DFT results

When Al<sub>2</sub>GeSe (space group No. 122) is calculated with MS1, the effective mass of electrons is 0.35 m0.
When Na<sub>2</sub>AgTlF<sub>6</sub> (space group No. 146) is calculated with PBEsol, the effective mass of electrons is 0.57 m0.
We ran TASK on MgAl<sub>2</sub>GeO<sub>6</sub> (space group No. 148) and found that its effective mass of electrons is 0.55 m0.
When SnHg<sub>3</sub>S<sub>4</sub> (space group No. 215) is calculated with LDA, the effective mass of electrons is 0.27 m0.